cubic TiCu3LiTe4 [P-43m], Cd_Li defect, substitution level 1/4 | GGA-PBEsol | net spin magnetisation per cell 1 μ_B | largest atomic spin magnetic moment 0.201 μ_B
monoclinic AlGa2AsTe2S [Cm] | LC-ωPBE | computed band-gap energy 6.71 eV
La2Cu2P3 [P-1], neutral Cu vacancy (5-fold site), 28-atom cell, from the pure elements | GGA-PBEsol | formation energy E_f 1.38 eV
Zr6C2O [Pnnm] | SCAN+rVV10 (remark: doubtful: it includes the strain energy of another functional's geometry) | ΔEf -1.16 eV/atom
Sn2Mo2S7Te [Cm] | r2SCAN+D3(BJ) | mean density of states in a window of roughly ±0.4 eV centred on EF 0.377 states/eV per atom
trigonal Sc2S3 [P-3m1] | HSE06+D3 | computed smallest direct gap 3.420 eV | hole conductivity effective mass (directional harmonic mean) 0.848 m0 [measured: Sc2S3 (Fddd): band gap 2.78 eV]
HfZrSbAs [P-3m1], neutral As vacancy (next to 6 Hf), 32-atom cell, from the pure elements | optB88-vdW (remark: doubtful: it includes the strain energy of another functional's geometry) | formation energy E_f 4.18 eV
hexagonal Zn2CoHf6 [P-62m], Nb_Hf defect (13-fold site), 16.7% Nb doping | PBEsol+DMFT | maximum PM-phase persistent d-shell moment 0.221 μ_B | maximum equal-time d-shell moment 1.816 μ_B
Ta3Mo [C2/m], (100) surface, 13.8 Å film | HSE (remark: doubtful: it includes the strain energy of another functional's geometry) | surface energy σ 2.84 J m⁻²
V8Co [I4/mmm], (110) surface, 6.2 Å film | LDA (remark: doubtful: it includes the strain energy of another functional's geometry) | surface energy σ 3.23 J m⁻²
tetragonal SnSr2Sb2 [P4/mbm] | MS-B86bl (remark: doubtful: it includes the strain energy of another functional's geometry) | ΔEf -0.73 eV/atom
tetragonal PtFeHf4 [P4/mcc] | GGA-PBEsol | lowest ω_opt(Γ) (< 0 if imaginary) 68.01 cm-1
orthorhombic Hf2ZnCaN4 [Cmcm], In_Zn defect, substitution level 1/4 | HSE (remark: doubtful: it includes the strain energy of another functional's geometry) | substitution energy E_sub 2.69 eV
Mo2Ni [I4/mcm] | MACE-MPA-0 (machine-learned potential) | cell volume per atom 13.9 Å³/atom
BaCuO2 [P3121], (10-10) surface, 6.5 Å film | HSE | computed smallest direct gap 1.429 eV
tetragonal FeCuSb (100) [P4/nmm], 3.8 Å slab | PET-OMat-S (machine-learned potential) | surface energy σ 0.87 J m⁻²